Calculated properties

Calculations on the reaction Al-O + HCl → Al-Cl + H-O of one molecule with one Al-O bond in non-crystalline HfAl2O5 (attack on the Al of one AlO4 unit, at a 1.8 Å bond selected for a low-lying TS and product, leaving O shared by 3 Al at 120° and 131° to that bond) with r2SCAN+rVV10 (remark: this method missed its lab check on reaction energies; a learned potential made the glass; other bonds change too; the search is unsure in glasses with a metal; the molecule falls apart with no barrier; includes a lasting rearrangement of the glass) yield a Δ_rG at 25 °C and gas partial pressures of 1 bar each of 0.21 eV, a Δ_rG at 400 °C and gas partial pressures of 1 bar each of 0.83 eV and a Δ_rG at 900 °C and gas partial pressures of 1 bar each of 1.62 eV.
Calculations on an As vacancy near the interface of Al2O3 on As-terminated In0.5Ga0.5As(001) (1.1 Å into the In0.5Ga0.5As from interface 1, the upper As-terminated (001) face of In0.5Ga0.5As against Al2O3, at a site bonded to 1 Al + 1 Ga + 1 In) with HISS (remark: one site in one model; shallow levels aren't counted) yield a stable charge state q at E_F = E_V (In0.5Ga0.5As) of 3 e and a q (E_F at In0.5Ga0.5As CBM) of 1 e.
Calculations on the gas-phase dissociative ionization e⁻ + GaCl2(NMe3) → GaCl(NMe3) + Cl⁺ + 2 e⁻ with CCSD(T)//ωB97X-D3(BJ) (remark: not checked against measurements) yield a minimum energy thermochemically required for the reaction at 0 K of 15.58 eV.
Calculations on heavily tellurium-doped GaAlAs2 (P-4m2) with 6.25% arsenic-site substitution (1.4×10²¹ cm⁻³) (long-range-ordered alloy, regularly spaced neutral dopants, constrained to the pristine r2SCAN cell, no SO coupling) with r²SCAN (remark: not checked against measurements) yield a Fermi-surface band velocity as a fraction of the undoped band's, corrected for folding by the dopant superlattice of 0.99, an unfolded-band spectral weight at k_F of 98 %, a proportion of the band's wavefunction weight on Te sites at E = E_F of 4.1 % and a projection of the pristine host band onto the atom the dopant replaces, at the Fermi surface of 2.5 %.
Calculations on cyclo[CCHCHCHCHCH] adsorbed on Si-terminated Mo3Si(110) precovered with 17.7 Si per nm² (simulation cell of 1.35 nm² in the surface plane) with rev-vdW-DF2 (remark: this method missed its lab check on clean surfaces; the surface itself rearranges; the search may have missed a lower arrangement of the layer) yield a formation energy referenced to gas-phase CH4 and H2 of 5.99 eV and a change in adsorbate binding energy from the clean surface (positive = weakened, negative = strengthened) of -0.13 eV.
Calculations on an O atom (bonded to 2 Al at 1.72 to 1.74 Å and 1 La at 2.36 Å; bonded to the added La; 2.8 Å into the amorphous Al2O3 from the electrode's outer plane) at La on Ta's site (0.8 Å outside the electrode's outer plane) in a stack of amorphous Al2O3 between TaN(001) electrodes with 4.8 more O per nm² with r²SCAN (remark: one small model of the interface; the stack has a lower, rebuilt form; includes a wider rearrangement of the stack; atoms move off their sites) yield a ground-state Bader charge of O of -1.64 e and an electron gain Δn at the core-hole site (bands within ~1 eV of E_F) of 0.00.
Calculations on the reaction of [Hg(C3H4N2)(H2O)5]²⁺ with C3H4N2 in water to give [Hg(C3H4N2)2(H2O)2]²⁺ and 3 H2O (ligand, in any protonation state: imidazole) with ωB97M-V/SMD//B3LYP-D4 with no outer waters (remark: this method missed its lab check; the method's mean absolute error on like measurements is 9.3 log units) yield a common logarithm of the equilibrium binding constant at 25 °C of 11.1 and a standard Gibbs energy of reaction (Δ_rG°) at 25 °C of -63.2 kJ/mol.
Calculations on an ordered monolayer of the phosphonic acid C12H27O3P (R-PO(OH)2 → RPO3H* + ½ H2, R = dodecyl) on bare CoSi2(111), ending in a Si-Co-Si trilayer (packing density 3.28 molecules/nm², 2 per supercell) with optB88-vdW on rev-vdW-DF2 geometries (remark: this kind of calculation missed its lab check; such changes were mostly too negative; noisy by about 0.05 eV) yield a ΔΦ of -1.12 eV.
With optB88-vdW//rev-vdW-DF2, we obtain for the reaction Si2H6* → 2 SiH3* on Co/Si-terminated CoSi(100) precovered with 2.6 acac per nm² (1.56 nm² cell, acac: acetylacetonate) (remark: the same calculation in rev-vdW-DF2 missed its lab check on clean surfaces' barriers; the barrier may be too high, as the path starts above the reactants' lowest state; the clean surface's cell may differ in width) a difference in gas-referenced transition-state energy between the covered and clean surfaces (covered − clean) of 2.12 eV.
Calculations on amorphous In-Ga-Zn oxide (In:Ga:Zn = 1:3:2) (defect-free) with HSE06 on r2SCAN geometries (remark: such values missed their lab check; a learned potential made the glass) yield an ensemble average of the mean ¹⁷O C_Q magnitude over 8 quenched structures of 4.35 MHz, an average magnitude of the ¹⁷O quadrupole coupling constant C_Q, lowest of 8 melt-quenched structures of 4.05 MHz, a mean absolute C_Q(¹⁷O), max. of 8 quenched samples of 4.60 MHz, a 1σ of the mean absolute ¹⁷O C_Q over 8 quenched samples of 0.16 MHz, an average absolute ⁶⁷Zn quadrupole coupling constant C_Q over 8 quenched models of 22.3 MHz and a lowest average absolute ⁶⁷Zn quadrupole coupling constant C_Q of 8 quenched models of 20.6 MHz.
Calculations on a N vacancy defect complexed with a substitutional S impurity at the N site in w-aluminum nitride (charge -1, spin 1/2, about C1 symmetry, nucleus: Al with 3 N at 1.94 to 1.97 Å, with the most spin) with HSE06 (remark: the isotropic part lacks core polarization) yield a principal ²⁷Al hyperfine coupling of smallest magnitude of 337 MHz, an intermediate-magnitude principal component of A(²⁷Al) of 342 MHz and a largest-magnitude principal value of the ²⁷Al hyperfine tensor of 393 MHz.
With LAK with a full core hole on r2SCAN geometries, we obtain for an O atom (neighbours Zn at 1.99 Å (which has 4 O), In at 2.17 Å (6 O), In at 2.22 Å (5 O), In at 2.23 Å (6 O)) in amorphous In-Zn oxide (In:Zn = 5:1) (defect-free, quenched sample 3, 1 eV broadening, energy scale calibrated to ZnO's measured peak) (remark: not checked against measurements; a learned potential made the glass) an absolute height of the 1st of 3 peaks in the oxygen K-edge absorption spectrum of 1.00 Mb, an O K-edge XANES peak height (absolute cross section, 2nd of 3 peaks) of 0.70 Mb and an O K-edge XAS peak height (absolute cross section, 3rd of 3 peaks) of 0.71 Mb.
With r²SCAN, we obtain for Mg on B's site in BN (F-43m) (net spin 1 μB at charge 0 and 0 μB at charge -1) (remark: depends on the cell's size; this method missed its lab check) a (-/0) thermodynamic transition level above the valence band edge of 0.38 eV and a (-/0) thermodynamic transition level below the conduction band edge of 4.62 eV.
With PBEsol ΔSCF on r2SCAN geometries, we obtain for a substitutional Mo impurity at the W site complexed with a substitutional Cl impurity at the Se site in 2H-tungsten diselenide (No. 194) (2H polytype, at the measured lattice, charge +1, atom: Se with 2 W at 2.52 Å, 1 Mo at 2.53 Å and 1 Cl at 3.24 Å, 2.5 Å from the defect) (remark: such values missed their lab check, which had only other elements) a Se 3d BE shift vs. pristine crystal of 0.39 eV.
Calculations on the removal of one surface atom as SiF4(g) on α-quartz SiO2(0001) with 9.7 F per nm², after replacing 0.7 O per nm² by 2 F each (1.44 nm² cell) with rev-vdW-DF2//r2SCAN+rVV10 (remark: not checked against measurements; an upper bound) yield a lowest removal energy found among the sites, with any ligands supplied by the surface of 2.48 eV.
With r²SCAN, we obtain for one Ni interstitial in phosphorus-doped silica glass with one P per eight Si (charge state +1, averaged over cells) (remark: the glass is a bond-switching model) a Ni Bader charge, initial configuration of migration of 0.78 e, a net spin moment at the initial site of the migration path of 1 μB, a d_min(Ni–X), X = any atom, migration initial state of 1.93 Å and an E_strain of the glass (initial state of migration) of 0.58 eV.